First-principles data

[r2SCAN] Sr2Ag2NiO2Se2 (space group I4/mmm) (remark: has imaginary modes): frequency of the most unstable phonon mode = -9 1/cm
[r2SCAN+rVV10] orthorhombic BaLaMnSe3 (space group Cmcm) (remark: has imaginary modes): frequency of the most unstable phonon mode = -26 1/cm, frequency of the highest phonon mode = 226 1/cm
[r2SCAN] tetragonal Nb5Se4 (space group I4/m) (remark: has imaginary modes): frequency of the most unstable phonon mode = -39 1/cm, frequency of the highest phonon mode = 260 1/cm
[r2SCAN] monoclinic YAg2BiS4 (space group P2/m) (remark: has imaginary modes): frequency of the most unstable phonon mode = -19 1/cm, frequency of the highest phonon mode = 283 1/cm
[r2SCAN] Ba2Cu2PtO6 (space group R-3m) (remark: has imaginary modes): frequency of the most unstable phonon mode = -170 1/cm
[r2SCAN] rhombohedral Sr3LaTa3O12 (space group R3m) (remark: has imaginary modes): frequency of the most unstable phonon mode = -168 1/cm, frequency of the highest phonon mode = 895 1/cm
[r2SCAN] monoclinic Bi3MnS6 (space group P2_1/m) (remark: has imaginary modes): frequency of the most unstable phonon mode = -103 1/cm
[r2SCAN] Cs3Zn2PaO6 (space group P-3m1) (remark: has imaginary modes): frequency of the most unstable phonon mode = -16 1/cm, frequency of the highest phonon mode = 749 1/cm
[r2SCAN+rVV10] tetragonal Pb3SnTe4 (space group P4/mmm) (remark: has imaginary modes): frequency of the most unstable phonon mode = -37 1/cm, frequency of the highest phonon mode = 126 1/cm, maximum longitudinal phonon frequency at the Gamma point = 123 1/cm
[r2SCAN] Sr2YNbO6 (space group Pn-3) (remark: has imaginary modes): frequency of the most unstable phonon mode = -77 1/cm, frequency of the highest phonon mode = 802 1/cm
[r2SCAN] cubic Ag2TaSbO6 (space group Fm-3m) (remark: has imaginary modes): frequency of the most unstable phonon mode = -150 1/cm, frequency of the highest phonon mode = 931 1/cm
[r2SCAN+U] FeInCrF6 (space group C2) (remark: has imaginary modes): frequency of the most unstable phonon mode = -90 1/cm, frequency of the highest phonon mode = 572 1/cm, maximum longitudinal phonon frequency at the Gamma point = 568 1/cm
[r2SCAN] CaTiO3 (space group Imma) (remark: has imaginary modes): frequency of the most unstable phonon mode = -110 1/cm, frequency of the highest phonon mode = 835 1/cm
[r2SCAN] cubic Sr2AuScO6 (space group Fm-3m) (remark: has imaginary modes): frequency of the most unstable phonon mode = -143 1/cm, frequency of the highest phonon mode = 819 1/cm
[r2SCAN] orthorhombic Ba2AgF6 (space group Cmce) (remark: has imaginary modes): frequency of the most unstable phonon mode = -71 1/cm, frequency of the highest phonon mode = 491 1/cm, maximum longitudinal phonon frequency at the Gamma point = 489 1/cm
[r2SCAN] tetragonal Ir4Ge5 (space group P-4c2) (remark: has imaginary modes): frequency of the most unstable phonon mode = -36 1/cm
[r2SCAN] orthorhombic Y3AsO6 (space group Cmc2_1) (remark: has imaginary modes): frequency of the most unstable phonon mode = -92 1/cm, frequency of the highest phonon mode = 732 1/cm, maximum longitudinal phonon frequency at the Gamma point = 728 1/cm
[r2SCAN+U] cubic Ba2MnUO6 (space group Fm-3m) (remark: has imaginary modes): frequency of the most unstable phonon mode = -84 1/cm, frequency of the highest phonon mode = 705 1/cm
[r2SCAN] monoclinic InGaF4 (space group C2/c) (remark: has imaginary modes): frequency of the most unstable phonon mode = -22 1/cm, frequency of the highest phonon mode = 562 1/cm, maximum longitudinal phonon frequency at the Gamma point = 555 1/cm
[r2SCAN+U] monoclinic Ba3CoO4 (space group C2/c) (remark: has imaginary modes): frequency of the most unstable phonon mode = -223 1/cm, frequency of the highest phonon mode = 622 1/cm, maximum longitudinal phonon frequency at the Gamma point = 618 1/cm
[r2SCAN+rVV10] rhombohedral platinum(IV) sulfide (space group R-3m) (remark: has imaginary modes): frequency of the most unstable phonon mode = -16 1/cm, frequency of the highest phonon mode = 364 1/cm
[r2SCAN] tetragonal NbRh (space group P4/mmm) (remark: has imaginary modes): frequency of the most unstable phonon mode = -45 1/cm, frequency of the highest phonon mode = 254 1/cm
[r2SCAN] hexagonal ScInS2 (space group P6_3/mmc) (remark: has imaginary modes): frequency of the most unstable phonon mode = -36 1/cm, frequency of the highest phonon mode = 367 1/cm
[r2SCAN+rVV10] Tl4PbSe3 (space group I4/mcm) (remark: has imaginary modes): frequency of the most unstable phonon mode = -71 1/cm